In experiments on GaAs (phase not stated), the band gap is 1.42 eV (298 K, direct, high purity). We ran AM05 on hexagonal GaAs (gallium monoarsenide) (P6₃/mmc) and found that its calculated band gap is 0.00 eV.
We ran PBEsol on monoclinic Cs₂NaInCl₄ (P2/m) and found that its electron effective mass is 0.64 m_0.
When monoclinic Rb₂CaCd₂Te₄ (C2/m) (using the Cs₂CaCd₂Te₄ cell parameters) is calculated with HSE06, the calculated smallest direct gap is 2.179 eV.
When monoclinic GeSnSSe (Cm) is calculated with SevenNet-0 (machine-learned potential) (remark: doubtful: it relaxed to a cell whose proportions differ from the given one's by over 8%), the E_form is -0.34 eV/atom.
We ran SevenNet-l3i5 (machine-learned potential) on orthorhombic BaSrAg₄Ge₂Si₂ (Amm2) (biaxially strained by +4.5% in the (001) plane) and found that its strain energy per atom is 12.70 meV atom⁻¹ and its average in-plane stress (tensile positive) is 1.881 GPa.
When monoclinic CdMg₃ZnS₂Te₃ (Cm) (biaxially strained by -2.4% in the (001) plane) is calculated with MACE-MPA-0 (machine-learned potential), the strain energy per atom is 6.241 meV atom⁻¹ and the average in-plane stress (tensile positive) is -1.419 GPa.
In experiments on HgTe (F-43m), the formation enthalpy is -0.165 eV/atom (298 K). When tetragonal HgTe (mercury(II) telluride) (P4₂/mnm) is calculated with r²SCAN, the E_form is -0.15 eV/atom.
We ran PBEsol on orthorhombic GaAlB₂P₄ (Amm2) (using the GaAlB₂As₄ cell parameters) and found that its min. optical phonon freq. at Γ (imag. as negative) is 111.3 cm^-1.